Calculated properties

crystal; symmetry; theory; result
MoPdAu; I4mm; r²SCAN; "average Bader charge of Mo 0.76 e; average Bader charge of Pd -0.34 e; average Bader charge of Au -0.42 e"
GaVMoO6; P42nm; r²SCAN+U; "Ga 4s electron count per atom (filled states) 0.5; normalized first moment of the occupied Ga 4s projected density of states about the VBM -6.62 eV; Ga 4p electron count per atom (filled states) 0.7; normalized first moment of the occupied Ga 4p projected density of states about the VBM -4.93 eV; V 3d electron count per atom (filled states) 2.9; normalized first moment of the occupied V 3d projected density of states about the VBM -3.07 eV"
Ag3O; P-31m; r²SCAN; E_f -0.13 eV atom⁻¹
ScMn3Ge2; P63/mmc; r²SCAN; "R(450 nm) 43 %; R(550 nm) 47 %; R(633 nm) 48 %; R(650 nm) 49 %"
KCaCdBr5; C2/c; r²SCAN+rVV10 shifted to the HSE06 gap; "threshold energy for direct absorption of 1 per micrometer 4.62 eV; calculated E_onset − Eg 0.06 eV; threshold energy for direct absorption of 10 per micrometer 5.22 eV; absorption coefficient at 589 nm from direct transitions 0.00 per μm; limiting efficiency of a 0.5-micrometre-thick solar cell based on the direct absorption spectrum 0.0 %"
Hf4Ni3Pt; Pmm2; r²SCAN; E_f -0.66 eV atom⁻¹
Ca4Mg2Ag5; Ibam; r²SCAN; "Vzz(Mg) 0.21 ×10²¹ V/m²; quadrupole asymmetry parameter for magnesium 0.99; magnitude of CQ(Mg) 0.992 MHz; highest nuclear quadrupole resonance frequency of magnesium 0.263 MHz"
La2NiScO6; P21/c; r²SCAN+U shifted to the HSE06 gap; "principal index of refraction at λ = 589 nm with vibration direction 45° from c 2.14; refractive index at 589 nm for light polarized along b 2.41; 589 nm refractive index along an indicatrix axis inclined at 11° to a 2.46"
K2ThCl8; C2/m; r²SCAN+rVV10; E_f -2.02 eV atom⁻¹
As2Te2O9; Cc; r²SCAN; calculated smallest direct gap including spin–orbit coupling (SOC) 3.64 eV
Cs2CoPdO4; C2/m; r²SCAN+U+rVV10; volume 22.1 Å^3/atom
VSe2Br2; P-1; r²SCAN+rVV10; "E_above_hull 68 meV per atom; cohesive energy 3.39 eV atom⁻¹; density 4.87 g/cc"